When half-Heusler TaFeSb (space group F4̄3m) is calculated with DFT (r2SCAN), the bulk modulus B is 188 GPa.